First-principles data

With ωB97M-V//ωB97X-D3(BJ), we obtain for gaseous RuH(CO)2 (name: dicarbonylhydridoruthenium) (remark: not checked against measurements) a VIE of 8.12 eV, an adiabatic ionisation potential (AIP) of 7.34 eV, a vertical electron affinity of 0.97 eV and a negative-ion vertical detachment energy of 2.05 eV. Calculations on gaseous Mo(O)HCl (name: chlorohydridooxomolybdenum) with ωB97M-V//ωB97X-D3(BJ) (remark: not checked against measurements) yield a VIE of 9.71 eV, an ionization energy (adiabatic, cation rearranged) of 8.47 eV, a vertical electron affinity of 1.70 eV, an EA (adiabatic) of 1.79 eV and a negative-ion vertical detachment energy of 1.85 eV. With r2SCAN-D4//ωB97X-D3(BJ), we obtain for gaseous RuF2(NH2) (name: amidodifluororuthenium) (remark: not checked against measurements; a ground state's spin is unsure) a VIE of 8.67 eV, an adiabatic ionisation potential (AIP) of 8.45 eV, a vertical electron affinity of 1.19 eV and an EA (adiabatic) of 1.95 eV. With B2GP-PLYP-D3(BJ)//ωB97X-D3(BJ), we obtain for gaseous GeH2(OH2) (name: aquadihydridogermanium) (remark: not checked against measurements) a VIE of 8.42 eV, an adiabatic ionisation potential (AIP) of 7.64 eV, an EA (adiabatic, anion made up of loosely associated fragments) of 0.96 eV and an E(neutral) − E(anion) at the optimised anion geometry (weakly bound fragments) of 1.46 eV.